trigonal Mn5 Te8 (P-3m1, no. 164); r²SCAN; formation energy: -0.44 eV/atom
monoclinic C2 Ca1 Li1 N1 (Cm, no. 8); GGA-PBEsol; formation energy: -0.38 eV/atom